Computed values

1. amorphous InGaZnO4 of low density (4.75 g/cm³), In atom (bonded to 5 O and 1 H; to 6 O without the defect; 2.12 Å from the defect) at an O vacancy holding two H (charge +2; as one H on metal and a hydroxyl; the missing O was bonded to 2 In, 1 Ga and 1 Zn; nearest metals Ga at 1.9 Å, In at 2.2 Å, In at 2.6 Å, Zn at 2.6 Å and Zn at 3.5 Å): r2SCAN (remark: such values missed their lab check, which had only other elements; a learned potential made the glass) ¹¹⁵In nuclear quadrupole coupling constant (C_Q) 336 MHz, η (EFG) 0.61
2. Ga<sub>0.75</sub>Sc<sub>0.25</sub>N in the NaCl (B1) structure containing 8.33% yttrium on the metal sites, no applied stress, one SQS realization with cell contents Ga<sub>32</sub>Sc<sub>12</sub>Y<sub>4</sub>N<sub>48</sub>: r²SCAN+rVV10 mean Bader net atomic charge on gallium 1.68 e, mean Bader net atomic charge on scandium 1.92 e, mean Bader net atomic charge on yttrium 2.00 e, mean Bader net atomic charge on nitrogen -1.77 e
3. monoclinic ZrO2 in P21/c, Si on Zr's site, charge 0, atom: O with 1 Si at 1.64 Å and 2 Zr at 2.18 to 2.23 Å, 1.6 Å from the defect: r2SCAN net Bader charge on O in the ground state -1.50 e, Bader charge difference Δq of O (defective minus pristine crystal) -0.20 e
4. acid dissociation [Si(C<sub>3</sub>H<sub>3</sub>O<sub>4</sub>)(OH)<sub>3</sub>] ⇌ [Si(C<sub>3</sub>H<sub>2</sub>O<sub>4</sub>)(OH)<sub>3</sub>]⁻ + H⁺ in water, ligand, in any protonation state: malonate: LC-ωPBE-D3(BJ)/SMD//B3LYP-D4 with no outer waters and a literature proton hydration energy (remark: the same calculation in ωB97M-V/SMD missed its lab check; the method's mean absolute error on like measurements is 4.1 log units) pK_a at 25 °C 3.9
5. rhodium silicide in P2<sub>1</sub>3, #198, [100](001) slip, interplanar spacing 1.43 Å at the slip plane: r2SCAN (remark: not checked against measurements) γ<sub>usf</sub> with in-plane atomic positions held fixed and relaxation along the plane normal 1724 mJ/m², position of the unstable stacking fault as a fraction of the slip vector (normal relaxation only) 0.31, maximum restoring stress, relaxation along the plane normal only 21.12 GPa
6. pristine Pt(111), reaction Hf(NMe2)4 → C8H23HfN4* + H* (by C-H scission; Hf(NMe2)4 = tetrakis(dimethylamido)hafnium) at a full inhibitor layer of bis(dimethylamino)dimethylsilane (bound by SiMe2(NMe2)2 → SiC6H17N2* + ½ H2; 1.2 per nm²), less one molecule per cell,, supercell area of 1.67 nm²: r²SCAN+rVV10 (remark: not checked against measurements) TS energy relative to separated reactants -2.48 eV, energy barrier with respect to the adsorbed state 0.99 eV, increase in TS energy caused by the inhibitor, relative to the uninhibited surface, each at its best site 1.05 eV, ΔE, separated reactants → adsorbed products -3.60 eV
7. beta-silicon nitride, vacancy on the N sublattice, N sublattice position coordinated by 3 Si atoms, mean separation 1.73 Å, total spin magnetization 0 μB (charge state +1), 1 μB (charge state 0): HISS (remark: such values missed their lab check) vertical photoluminescence energy for electron capture at charge +1 2.01 eV, vertical optical transition energy for electron ionization at q = 0 4.35 eV, vertical emission energy for recombination of a valence band hole with the defect in charge state 0 2.28 eV, vertical excitation energy from the VBM to the defect level, initial charge state +1 4.61 eV
8. pristine Ru(0001), tetrakis(dimethylamido)hafnium adsorbed on a full inhibitor layer of 3-hexyne (bound by hexyne → C6H9* + ½ H2; 3.2 per nm²), supercell area of 1.57 nm²: transition-state theory on r²SCAN+rVV10 (remark: not checked against measurements; with estimated vibrations) activation energy of non-dissociative desorption at 250 °C (Arrhenius) 0.77 eV, log10 of the prefactor of molecular desorption in s⁻¹ at 250 °C 19.1, log10 of the molecular desorption rate constant in s⁻¹ at 150 °C 9.9, log10 of the molecular desorption rate constant in s⁻¹ at 250 °C 11.7, log10 of the molecular desorption rate constant in s⁻¹ at 350 °C 12.9
9. Mo/Mo(110), single adatom at a close-packed step with alternating Mo and Zn edge atoms: transition-state theory on PBEsol with r²SCAN+rVV10's prefactor (remark: the same calculation in r2SCAN+rVV10 missed its lab check on barriers; the adatom is metastable, as it's lower once it enters or rearranges the surface; the added element's arrangement is assumed; the prefactor is assumed, and may be tenfold off) step-edge exchange rate per path for adatom descent at 25 °C 2900 s⁻¹, step-edge exchange rate per path for adatom descent at 100 °C 170000 s⁻¹, step-edge exchange rate per path for adatom descent at 250 °C 1.8e+07 s⁻¹, step-edge exchange rate per path for adatom descent at 400 °C 2.4e+08 s⁻¹
10. H at the position of one O atom in amorphous Al<sub>2</sub>O<sub>3</sub> between Mo(110) electrodes, interface 1, a-Al<sub>2</sub>O<sub>3</sub> side, 8.8 Å from the electrode's surface plane, site bonded to 3 Al, 8.9×10¹³ /cm²: LAK (remark: one site in one model; the defect moves or rebonds away from this site; unstable Bader basins) electrons donated by the defect to the electrode (Bader) 0.30, Bader charge of the H atom -0.81 e
11. SiH3Cl adsorbed on Si-terminated NiSi2(111) precovered with 3.3 (EtCp) per nm², 1.54 nm² cell: optB88-vdW//rev-vdW-DF2 (remark: the same calculation in rev-vdW-DF2 missed its lab check on clean surfaces; the layer has a lower arrangement that the search missed; the search may have missed a lower arrangement of the layer) surface binding energy of the adsorbate, E<sub>b</sub> (negative if bound) -0.44 eV
12. amorphous mixed oxide of indium, gallium and zinc in the atomic proportions 4:1:1, O atom (bonded to 4 In; 2.82 Å from the defect) at an O vacancy (charge +2; the missing O was bonded to 3 In and 1 Ga; nearest metals In at 2.2 Å, Ga at 2.2 Å, In at 2.4 Å, In at 2.7 Å and Zn at 3.0 Å): LAK on r²SCAN geometries (remark: such values missed their lab check; a learned potential made the glass; includes a lasting rearrangement of the glass) nuclear quadrupole coupling constant C_Q of ¹⁷O 3.69 MHz